Computed values

zirconium molybdate (space group C2/m), point defect Sc_Zr, 1 in 4 / DD-r2SCANH (remark: doubtful: the k-mesh, or the interpolation on it, may be too coarse) / computed widest gap near the Fermi level 4.505 eV / computed gap between filled and empty levels 0.714 eV
CoNi₂Cu₂ (space group P-3m1) / r²SCAN / volume 10.9 Å³/atom